Simulation summary

crystal; system; theory; remark; result
gas-phase reaction InF2Cl → InF2 + Cl; -; a collision-limit estimate on ωB97M(2)//PBE0-D3(BJ); not checked against measurements; "upper bound on log10(k∞/s⁻¹) at 200 °C -22.1; upper bound on log10(k∞/s⁻¹) at 300 °C -15.4; upper bound on log10(k∞/s⁻¹) at 400 °C -10.6"
V grown pseudomorphically on Nb(110); 1 ML coverage; r2SCAN+rVV10; -; "Φ 3.61 eV; d_min(first layer–Nb_sub) 2.62 angstrom; first-layer Bader charge per atom 0.07 e; top-layer spin magnetic moment per atom (Hirshfeld, absolute value) 2.28 μB; d-band center (ε_d) of the topmost layer relative to E_F 0.67 eV"
amorphous oxide of In and Ga in the atomic ratio 1:2; nearest metal to an H on metal at interstitial H (charge -1); HSE06 ΔSCF on r2SCAN geometries; "not checked against measurements; a learned potential made the glass; some sites include a lasting rearrangement of the glass; most sites probably have a lower form"; "Ga 2p XPS BE shift variability between sites where the probed atom is Ga (1 SD, n = 4) 0.27 eV; In 3d XPS BE shift variability between sites where the probed atom is In (1 SD, n = 4) 0.45 eV"
the reaction CF2C(O)O* → CFC(O)O* + F* on Cu(111); -; rev-vdW-DF2; this method missed its lab check; activation energy from the adsorbed reactant 0.70 eV
an isolated pair of neutral Hg and Tl atoms; lowest electronic state found, relative to the separate atoms; scalar-relativistic PBE0; "not checked against measurements; lacks spin-orbit coupling, which matters here"; "pair potential V(r) at r = 1.2 Å 173.0 eV; pair potential V(r) at r = 1.3 Å 114.6 eV; pair potential V(r) at r = 1.4 Å 75.70 eV; pair potential V(r) at r = 1.5 Å 50.29 eV; pair potential V(r) at r = 1.6 Å 33.06 eV; pair potential V(r) at r = 1.8 Å 14.17 eV"
gas-phase ligand exchange Ni(CH2CHCH2)Cp + AlH3 → NiH(CH2CHCH2) + AlH2Cp; -; transition-state theory with Eckart tunneling on ωB97M-V//ωB97X-D3(BJ); "not checked against measurements; in ωB97M-V at 300 °C it's limited by the products' separation, so only an upper bound; overstated, as the saddle lies below the reactants"; "base-10 logarithm of the high-pressure-limit probability of reaction per collision at 100 °C -13.4; base-10 logarithm of the high-pressure-limit probability of reaction per collision at 200 °C -10.2; base-10 logarithm of the high-pressure-limit probability of reaction per collision at 300 °C -8.0; base-10 logarithm of the high-pressure-limit probability of reaction per collision at 400 °C -6.5"
surface reaction Al(CH3)2* + TaBr5* ⟶ Al(CH3)2Br* + TaBr4* on the Al-terminated Al3Ta(110) slab; -; harmonic transition-state theory on RPBE//rev-vdW-DF2; a lower minimum lies just before the saddle; "200 °C forward rate constant per site at unit coverages, log10(k/s⁻¹) 10.3; 300 °C forward rate constant per site at unit coverages, log10(k/s⁻¹) 10.6; 400 °C forward rate constant per site at unit coverages, log10(k/s⁻¹) 10.8"
the gas-phase reaction Ti(OMe)4 + NH3 → Ti(NH2)(OMe)3 + MeOH; -; CCSD(T)//PBE0-D3(BJ); "not checked against measurements; the saddle lies below the separated products; the barrier from the reactants' complex may be much higher"; enthalpy of activation at 298 K (one step, relative to separated reactants) 46.5 kJ/mol